First-principles data

Within r2SCAN+rVV10, wurtzite Ga0.667Y0.333N, 180° domain wall, (10-10) wall plane (IDB* (zigzag) domain wall, one random supercell of 216 sites, no configurational averaging) is found to have a mean bond length of Ga (inside a domain) of 1.980 Å, a mean bond length of Y (inside a domain) of 2.254 Å, a mean bond length of Ga (at the wall) of 1.973 Å and a mean bond length of Y (at the wall) of 2.255 Å.
Within scalar-relativistic MP2, an isolated Se⁰–Ir⁰ atom pair (lowest state found, head-on (180° c.m. scattering), c.m. energies) (remark: not checked against measurements) is found to have a distance of closest approach (at 300 eV) of 0.921 Å, a distance of closest approach (at 1000 eV) of 0.682 Å and a distance of closest approach (at 3000 eV) of 0.505 Å.